At the r2SCAN+rVV10 level, RbGeBr3 in R3m shows an electron mass (in the ab plane) of 0.35 m_e and an electron mass (along c) of 0.22 m_e. At the r2SCAN+rVV10 level, Na7Al2Sb5 in P21/m shows an elastic constant (C46) of -3.1 GPa. At the r2SCAN level, YCuSeS in P3m1 shows a bulk modulus of 74 GPa. According to r2SCAN, the Mössbauer hyperfine parameters of 119Sn in cubic ZrFeCoSn in F4̄3m, #216 has an isomer shift against CaSnO3 or SnO2 (Sn) of 1.23 mm/s, a quadrupole splitting (Sn) of 0.13 mm/s, a field gradient Vzz (Sn) of -1.56 ×10²¹ V/m² and a field gradient's asymmetry (Sn) of 0.00.